the ScRhCu2(100) surface (I4/mmm) (3.7 Å thick film) was studied in GGA-PBEsol, where its E_surf equals 1.77 J m⁻².
Within r²SCAN, the orthorhombic LuFeO3(100) surface (Pnma) (11.0 Å thick film) is found to have an E_surf of 1.33 J m⁻².